Computed values

Crystal & Functional & Formation energy [eV per atom] \\
\hline
AlB2-type YbSi2 & r2SCAN & -0.53 \\